Computed values

When the etch step *Mo + *OH + HCl(g) → *Mo-Cl + H2O(g) (HCl turning OH into H2O; once the site has reacted with 1 HCl) on Mo(110), with half a layer of O in threefold hollows (2×1) (1.12 nm² supercell) is calculated with r2SCAN+rVV10, the d(Mo–Cl) of the new bond in the product is 2.47 Å.